Simulation summary

r2SCAN+rVV10 run on OH-terminated α-cristobalite SiO2(101) with 4.9 single Si-OH groups per nm², band of the C-H stretch of CH3 bonded to N (mixed with the symmetric C-H stretch of CH3 bonded to N; the lower in wavenumber of 2 such; one mode per cell) at the reacting site after the step Hf-O-H* + Zr(NMe2)4 → Hf-O-Zr(NMe2)3* + HNMe2 (earlier: HfCl4 binds at O-H and loses Cl as HCl, then H2O replaces the grafted group's Cl with OH, releasing HCl (three times)), in-plane cell area of 1.6 nm² (remark: such values missed their lab check in r2SCAN+rVV10; the product may have lower forms) finished: ν̃_harm = 2935 1/cm, ν_anh (Morse estimate) = 2804 1/cm, harmonic frequency of the deuterated isotopologue (D replacing H) = 2116 1/cm
PBEsol ΔSCF on HSE06 geometries run on HfO2/SiO2 on strained Si0.75Ge0.25(001) lattice-matched in plane to Si, added S atom (bonded to 1 Si at 1.99 Å; 1.6 Å into the amorphous SiO2 from the Si0.75Ge0.25/SiO2 interface at the channel's lower face) at a Si dangling bond (backed by two Ge and one O) with added S (charge 0; spin moment 1 μB; 0.8 Å into the amorphous SiO2 from the Si0.75Ge0.25/SiO2 interface at the channel's lower face) in a stack (remark: atoms' shifts narrowly missed their lab check; one small model of the interface; the alloy is an ordered stand-in; the mean of any spin-split line; includes a move of the unpaired electrons, which photoemission may not show) finished: S 2p3/2 BE referenced to the Si0.75Ge0.25 VBM (calibrated to a single experimental peak) = 160.07 eV